DFT results

RuRhInSn (space group F-43m, No. 216)
functional: r²SCAN
enthalpy of formation: -0.3 eV atom⁻¹

Sc2O2Se (space group P-3m1)
functional: GGA-PBEsol
enthalpy of formation: -3.0 eV atom⁻¹